Formula, Space group, Case, Theory, Remark, Isotropic ¹⁷⁷Hf hyperfine coupling a [MHz], Axial ¹⁷⁷Hf hyperfine coupling b (A∥ = a + 2b) [MHz]
o-hafnium dioxide, #29, "(Sc(Hf)–Si(Hf)) defect complex, charge -2, spin 1/2, about C1 symmetry, nucleus: Hf with 7 O at 2.09 to 2.23 Å, 3.32 Å from the atom with the most spin", DD-PBE0 on HSE06 geometries, the electron may be partly the host's own; the isotropic part lacks core polarization, 7.92, 0.62